Simulation summary

Compound  Symmetry  System  Functional  Result
As1 Cu1 O4  C2/m  H_i  r2SCAN+rVV10 with HSE06 band edges  (+/0) donor level above the valence band 1.50 eV; (+/0) donor level below the conduction band 0.65 eV
As1 Cd2 P3 Sn2  C2  Li_Cd  DD-RSH-CAM  (0/−) acceptor level above the valence band 0.02 eV; (0/−) acceptor level below the conduction band 0.98 eV
tantalum trisulfide (TaS3)  P21/m  -  r2SCAN+rVV10  relaxation strain of the exfoliated layer 0.0 %; d_interlayer (bulk) 8.76 Å; closest interlayer contact distance 3.65 Å
spinel zinc thioaluminate  -  S_Zn  r2SCAN with HSE06 band edges  number of unpaired electrons (q = +2) 0.00; number of unpaired electrons (q = +1) 1; number of unpaired electrons (q = 0) 0.00; number of unpaired electrons (q = -1) 1; number of unpaired electrons (q = -2) 0.00